First-principles data

## InGaAl2Sb4 (P-42m)
LDA results
polycrystalline shear wave velocity: 2.383 km s⁻¹
θ_D from elastic constants: 254.7 K

## HfZrCS (P6₃mc)
PBEsol results
computed energy gap: 0.0 eV

## TaTiCo6 (P4/mmm)
HSE06 results
remark: doubtful: it includes the strain energy of another functional's geometry
E_f: 0.2 eV/atom

## CsRb₂KS₂ (P4̄m2), under uniaxial strain of +3.6% in the [100] direction, other dimensions fixed
PBEsol results
computed energy gap: 1.9 eV

## HfTa3Nb2C6 (P3m1)
HSE06 results
computed energy gap: 0.0 eV

## RuPt3 (P4/mmm)
PBEsol results
average volume per atom: 15 Å³ per atom

## ZrHf₂SSe₅ (P3m1), uniaxially strained by -1.5% along [112̄0]
HSE06 results
computed energy gap: 0.9 eV

## MgVI₄ (R3̄m), under uniaxial strain of +3.6% in the [112̄0] direction, other dimensions fixed
r2SCAN+D3(BJ) results
remark: without LO-TO splitting
highest Γ-point phonon frequency: 274 cm^-1

## CaOBr (C2/m)
PBEsol results
frequency of the lowest Γ-point optical mode (negative values denote imaginary frequencies): 60.22 cm^-1
ε_∞ (isotropic average): 3.143
isotropically averaged refractive index n(λ → ∞): 1.773

## ScIn₂AlN₄ (R3m)
LDA results
E_f: -1.1 eV/atom

## MoTeS₄ (P2/m)
rVV10 results
remark: doubtful: it relaxed to a cell whose proportions differ from the given one's by over 8%
D(E) averaged from about 0.2 eV below to about 0.2 eV above E_F: 0.510 states/eV per atom
spin polarization near E_F: -16.30 %
VRH shear modulus G: 16.57 GPa
Hill-averaged Young's modulus: 43.45 GPa
largest local magnetic moment (spin contribution): 0.552 μB
ν (Hill average): 0.311

## Zn₃Al₂ (I4/mmm)
PBEsol results
E_f: 0.0 eV/atom